Computed values

La-doped HfO₂/SiO₂ gate stack on Si(001), Hf atom (bonded to 6 O at 1.95 to 2.75 Å; 0.3 Å into the amorphous SiO2 from the SiO2/HfO2 interface nearest the channel's upper face) in a stack | r²SCAN ΔSCF on HSE06 geometries (remark: atoms' shifts narrowly missed their lab check; one small model of the interface; a final state kept from drawing electrons into an empty level; the frozen core made Hf's shifts 21% too large in test molecules; includes this model's interface dipole) | core-level shift (CLS) of Hf 4f from its mean binding energy at interior sites of the amorphous HfO₂ 0.41 eV
zinc-blende InP, interstitial gold diffusion, path: the lowest for long-range travel, charge +1 | r2SCAN (remark: a rival form or path lies close; this method missed its lab check) | migration volume (positive if pressure raises the barrier) -1.9 Å³ | rate of change of the diffusion barrier with equibiaxial tensile strain in the (001) plane, lowest value over orientations -1 meV/% | dE_m/dε for in-plane biaxial strain, (001) plane (ε > 0 in tension, max. over orientations) 12 meV/% | (∂Em/∂ε)_min over orientations, uniaxial stress along [110], tension positive -21 meV/% | largest (most positive) strain coefficient of the migration energy among orientations, under uniaxial tension along [110] 20 meV/%